Simulation summary

W3MoO12 [Cmmm, No. 65] was studied in r²SCAN (remark: doubtful: it includes the strain energy of another functional's geometry), where its formation energy equals -2.21 eV/atom. InBiNi2O6 [R3, No. 146] was studied in PBEsol, where its formation energy equals -1.07 eV/atom. Within PBE, GaAlNAs [P-6m2, No. 187] is found to have a formation energy of 0.28 eV/atom. Pt6PbSb [P4/mmm, No. 123] was studied in r²SCAN (remark: doubtful: it includes the strain energy of another functional's geometry), where its formation energy equals -0.11 eV/atom. Cd2ZnSeTe2 [P3m1] was studied in PBE (remark: doubtful: it includes the strain energy of another functional's geometry), where its formation energy equals -0.48 eV/atom. BiGaSe2Te [P3m1, No. 156] was studied in PBEsol+D3(BJ) (remark: doubtful: it includes the strain energy of another functional's geometry), where its formation energy equals -0.28 eV/atom. Within PBE, K2Au2I3Cl3 [Fmm2] is found to have a formation energy of -0.89 eV/atom. Within PBEsol, Co9Cu5 [P3m1] is found to have a formation energy of 0.08 eV/atom. Within r²SCAN, Li2NbBiO6 [R3, No. 146] (remark: doubtful: it includes the strain energy of another functional's geometry) is found to have a formation energy of -1.96 eV/atom. GeSc2Te4 [Cmme, No. 67] was studied in r²SCAN (remark: doubtful: it includes the strain energy of another functional's geometry), where its formation energy equals -0.93 eV/atom. Within PBE, Si2GeO6 [C2, No. 5] is found to have a formation energy of -2.39 eV/atom. Co3Fe [P-3m1] was studied in PET-OMat-S (machine-learned potential), where its formation energy equals 0.04 eV/atom. Within MACE-MPA-0 (machine-learned potential), PbCdSSe [R3m] is found to have a formation energy of -0.52 eV/atom. Within PBEsol, MgZn2O3 [P3m1] (P3m1 order with 17% unlike pairs) is found to have a formation energy of -1.90 eV/atom. TiHf2TaO8 [P2, No. 3] was studied in PBEsol, where its formation energy equals -3.27 eV/atom. Within MS2, KLiNb2O6 [R32, No. 155] is found to have a formation energy of -2.63 eV/atom. TaVNb2O10 [Cm, No. 8] was studied in r²SCAN, where its formation energy equals -2.82 eV/atom. Within PET-MAD-S 1.6 (machine-learned potential), InGaSeTe [P3m1] is found to have a formation energy of -0.29 eV/atom. Ti2ZrVSi4 [Pmmm, No. 47] was studied in revTPSS, where its formation energy equals -0.56 eV/atom. TaW6Mo [R-3m, No. 166] was studied in PBEsol, where its formation energy equals -0.05 eV/atom. Hf3Co3GeSi2 [P-6] was studied in PBEsol, where its formation energy equals -0.81 eV/atom. In2Ga2P3Sb [Cm, No. 8] was studied in PBE, where its formation energy equals -0.21 eV/atom. Ga3Al5N8 [P3m1, No. 156] (P3m1 ordered phase, 38% dissimilar pairs) was studied in PET-MAD-S 1.6 (machine-learned potential), where its formation energy equals -1.28 eV/atom. Ga4Al2N5Sb [Pm, No. 6] was studied in PBEsol, where its formation energy equals -0.36 eV/atom.